{"compound": "2H-AlN", "system": "nearest-neighbor Be_{Al}–Be_{Al} pair, charge -1, spin 1/2, about Cs symmetry, nucleus: Be with 3 N at 1.71 to 1.73 Å, part of the defect, 2.6 Å from the atom with the most spin", "method": "HSE06", "principal ⁹Be hyperfine coupling smallest in magnitude [MHz]": 0.19, "intermediate-magnitude principal ⁹Be hyperfine value [MHz]": 2.21, "⁹Be hyperfine tensor principal value of greatest absolute size [MHz]": 2.21}